Calculated properties

According to r2SCAN+rVV10, the band of the O-H stretch of hydrogen-bonded OH bonded to Si (one mode per cell) at the reacting site after the step Hf-O-H* + SiMe3(NMe2) → Hf-O-SiMe3* + HNMe2 (earlier: HfCl4 binds at O-H and loses Cl as HCl, then H2O replaces the grafted group's Cl with OH, releasing HCl (three times)) on hydroxylated (101) face of α-cristobalite SiO₂ with 4.9 OH nm⁻² present as single silanols (supercell cross-section 1.6 nm²) (remark: the product may have lower forms) has an average length of the bonds undergoing the stretching vibration of 0.979 Å, a longitudinal Cartesian force constant between the bonded atoms of 41.2 eV/Å² and a H···O hydrogen bond distance of 1.83 Å.
At the rev-vdW-DF2 level, the band of the antisymmetric N-H stretch of hydrogen-bonded NH2 bonded to Hf and Si (one mode per cell) at the reacting site before the step N-H* + N-HfCl3* → (N)2HfCl2* + HCl (earlier: HfCl4 binds at N-H and loses Cl as HCl) on β-Si₃N₄(0001) surface terminated with 6.0 NH₂ and 6.0 NH per nm² (supercell cross-section 1.5 nm²) shows an average length of the bonds undergoing the stretching vibration of 1.029 Å.
According to r2SCAN+rVV10, the band of the Si-H stretch of SiH bonded to three Si (2 modes per cell) beside the reacting site before the step SiH3Cl(g) → SiH3* + Cl* (at two bonded surface atoms (bare Si and bare Si)) on Si(110) covered with hydrogen except at the reacting site (supercell cross-section 1.3 nm²) has an average length of the bonds undergoing the stretching vibration of 1.495 Å and a longitudinal Cartesian force constant between the bonded atoms of 15.8 eV/Å².